DFT results

Crystal, System, Method, Remark, Result
amorphous In-Ga-O with In:Ga = 1:2, "O atom (bonded to 1 In and 2 Ga; 2.44 Å from the defect) at interstitial H (charge -1; as a hydroxyl; nearest metals Ga at 2.3 Å, Ga at 2.5 Å, In at 2.5 Å, Ga at 2.9 Å and In at 3.0 Å)", HSE06 on r2SCAN geometries, "such values missed their lab check; a learned potential made the glass; metals trap two of the electrons, and in HSE06 such forms are almost never as stable as charge +1; includes a lasting rearrangement of the glass; the sign means little, as η is near 1", ¹⁷O quadrupolar coupling constant C_Q 3.16 MHz
amorphous In-Zn-O with In:Zn = 1:2, "O atom (bonded to 1 In and 3 Zn; 3.53 Å from the defect) (the lower in coupling of 2 such) at an O vacancy holding one H (charge +1; as H on metal; the missing O was bonded to 4 Zn; nearest metals Zn at 1.9 Å, Zn at 1.9 Å, Zn at 2.4 Å, Zn at 3.1 Å and Zn at 3.2 Å)", r2SCAN, such values missed their lab check; a learned potential made the glass, ¹⁷O quadrupolar coupling constant C_Q -1.44 MHz; EFG asymmetry parameter η 0.75
amorphous InGaZnO_x (In/Ga/Zn molar ratio 2/3/1), "O atom (bonded to 2 In and 1 Ga; 3.36 Å from the defect) at an O vacancy holding one H (charge +1; as H on metal; the missing O was bonded to 1 In, 1 Ga and 2 Zn; nearest metals Zn at 1.9 Å, Zn at 2.0 Å, Ga at 2.1 Å, In at 2.4 Å and In at 3.3 Å)", r2SCAN, such values missed their lab check; a learned potential made the glass, ¹⁷O quadrupolar coupling constant C_Q 5.78 MHz; EFG asymmetry parameter η 0.60
amorphous InGaZnO_x (In/Ga/Zn molar ratio 1/4/1), "O atom (bonded to 2 Ga and 2 Zn; 2.70 Å from the defect) at interstitial H (charge -1; as H on metal; nearest metals Ga at 1.7 Å, Zn at 1.9 Å, Ga at 2.5 Å, Ga at 2.6 Å and Ga at 3.2 Å)", LAK on r2SCAN geometries, such values missed their lab check; a learned potential made the glass; usually not the lowest form at this charge, ¹⁷O quadrupolar coupling constant C_Q -3.75 MHz
amorphous InGaZnO_x (In/Ga/Zn molar ratio 2/1/1), "O atom (bonded to 1 In, 1 Ga and 2 Zn; 2.40 Å from the defect) at an O vacancy holding one H (charge -1; as H on metal; the missing O was bonded to 1 Ga and 2 Zn; nearest metals Zn at 1.6 Å, Ga at 1.6 Å, Zn at 2.6 Å, Zn at 2.7 Å and Zn at 3.4 Å)", LAK on r2SCAN geometries, "such values missed their lab check; a learned potential made the glass; it may ionize in a larger cell; metals trap two of the electrons, and in HSE06 such forms are almost never as stable as charge +1", ¹⁷O quadrupolar coupling constant C_Q -2.61 MHz
amorphous In-Ga-O with In:Ga = 1:1, "O atom (bonded to 1 In and 2 Ga; 3.63 Å from the defect) at interstitial H (charge +1; as a hydroxyl; nearest metals Ga at 2.4 Å, Ga at 2.7 Å, In at 2.8 Å, In at 2.8 Å and In at 2.8 Å)", LAK on r2SCAN geometries, such values missed their lab check; a learned potential made the glass, ¹⁷O quadrupolar coupling constant C_Q 3.77 MHz
amorphous InGaZnO_x (In/Ga/Zn molar ratio 5/1/6), "O atom (bonded to 3 In and 1 Zn at 2.00 to 2.38 Å), pristine, quenched model 5", HSE06 on r2SCAN geometries, such values missed their lab check; a learned potential made the glass, ¹⁷O quadrupolar coupling constant C_Q -2.53 MHz
amorphous In-Zn-O with In:Zn = 1:5, "O atom (neighbours Zn at 1.99 Å (which has 3 O), Zn at 2.09 Å (5 O), Zn at 2.17 Å (4 O), Zn at 2.21 Å (4 O), In at 2.23 Å (6 O); 2.63 Å from the defect) at an O vacancy holding one H (charge +1; as H on metal; the missing O was bonded to 4 Zn; nearest metals Zn at 1.9 Å, Zn at 1.9 Å, Zn at 2.1 Å, Zn at 2.6 Å and Zn at 3.2 Å)", LAK on r2SCAN geometries, such values missed their lab check; a learned potential made the glass, ¹⁷O quadrupolar coupling constant C_Q 1.67 MHz; EFG asymmetry parameter η 0.74